gaseous HfH(NMe2)3 | PBE0-D3(BJ) | Hf-H distance (centre to ligand): 1.872 Å | Hf-N distance (centre to ligand): 2.015 Å | intrinsic atomic orbital charge on the central Hf: 1.27 e | Bader charge on the central Hf: 2.35 e
InGaZnO4 in a low-density amorphous state at 5.53 g/cm³, O atom (bonded to 2 In and 1 Ga at 1.85 to 2.12 Å), defect-free quenched configuration #1 | HSE06 on r²SCAN geometries (remark: such values missed their lab check; a learned potential made the glass) | quadrupole coupling C_Q of ¹⁷O: 6.74 MHz
isolated neutral Al–Tc diatomic system, CM-frame energies, classical scattering off the repulsive wall of the lowest electronic state found | scalar-relativistic r²SCAN (remark: not checked against measurements) | momentum-transfer cross section (at 100 eV): 3.65 Å² | momentum-transfer cross section (at 300 eV): 2.18 Å² | momentum-transfer cross section (at 1000 eV): 1.06 Å² | momentum-transfer cross section (at 3000 eV): 0.507 Å²
gas-phase reaction AlMe2(OMe) → AlMe2 + OMe | PBE0-D3(BJ) (remark: not checked against measurements) | bond dissociation enthalpy at 298 K: 456.7 kJ/mol | reaction entropy at 298 K and 1 bar: 154 J/(mol K)
clean (001) face of TiSi2 in the C54 structure, surface Ti atom (bonded to 7 Si, and to N of the adsorbate; level with the adsorbate-free surface's top heavy atom) beside intact adsorbed NH2, 0.64 nm⁻² coverage | r²SCAN on r²SCAN+rVV10 geometries (remark: the thin slab distorts; the surface is metastable, as it has a lower form) | Bader charge of Ti (ground state): 1.30 e | Bader charge of Ti (with the core hole, counting its charge): 0.90 e
cyclo[CH2CH2CH2CH2CH2CH2] adsorbed on Mo/N-terminated β-Mo2N(001) | optB88-vdW//rev-vdW-DF2 (remark: the same calculation in rev-vdW-DF2 missed its lab check) | adsorption energy (negative if bound): -0.79 eV | formation energy (against CH4(g) and H2(g)): 3.04 eV
gaseous RhF | PBE0-D3(BJ) (remark: spin-orbit coupling is treated only roughly) | Rh-F distance (centre to ligand): 1.936 Å | intrinsic atomic orbital charge on the central Rh: 0.67 e | Bader charge on the central Rh: 0.67 e
TaN(100) (cubic, clean, distorted), N atom (in H4NSi2; bonded to 2 Si, and to Ta of the surface) of reacted trisilylamine (split into SiH2 (on N and Ta), 3 × H (on Ta) and H4NSi2 (on N and Ta)), 0.65 nm⁻² coverage | RPBE ΔSCF on r²SCAN+rVV10 geometries (remark: not checked against measurements; the thin slab distorts; the surface is metastable, as it has a lower form; the slab is probably too thin, so it may be 0.4 eV off; other products may be lower) | core-level N 1s binding-energy shift (relative to N bonded to 3 Si in gaseous SiH3(NSi2H6), after adding the adsorbate-free surface's work function): -3.54 eV
gas-phase EI fragmentation pathway RuBr2(CO) + e⁻ → RuBr(CO) + Br⁺ + 2e⁻ | r²SCAN-D4//ωB97X-D3(BJ) (remark: not checked against measurements; a ground state's spin is unsure) | thermochemical threshold energy at 0 K: 15.01 eV
fully strained Al0.25Ga0.75N epilayer on GaN(0001), Ga atom (bonded to 4 N at 1.95 to 1.96 Å; 1.6 Å into the Al0.25Ga0.75N from the interface at the Ga face (0001) of GaN) in a stack | HSE06 ΔSCF (remark: atoms' shifts narrowly missed their lab check; one small model of the interface; the alloy is an ordered stand-in; includes this model's interface dipole) | core-level Ga 2p binding-energy shift (relative to the mean line inside the GaN): 0.12 eV
the gas-phase reaction AlH2Ph → AlH + C6H6 | ωB97M-V//PBE0-D3(BJ) (remark: not checked against measurements) | activation enthalpy at 298 K (one step): 301.4 kJ/mol | Gibbs energy of activation at 298 K and 1 bar (one step): 298 kJ/mol | Gibbs energy of activation at 500 K and 1 bar (one step): 297 kJ/mol | Gibbs energy of activation at 700 K and 1 bar (one step): 296 kJ/mol
CH3-terminated amorphous SiO2 (4.1 Si-CH3 nm⁻²), B atom (in BF2; bonded to 2 F, and to C of the surface) of reacted BF3 (split into CH3BF2 (with CH3 from the slab, with no bond to the surface) and F (on Si)), 0.69 nm⁻² coverage | PBEsol ΔSCF on r²SCAN+rVV10 geometries (remark: not checked against measurements; one small patch, and a learned potential made the glass; other products may be lower) | core-level B 1s binding-energy shift (relative to B bonded to 3 F in gaseous BF3): -4.22 eV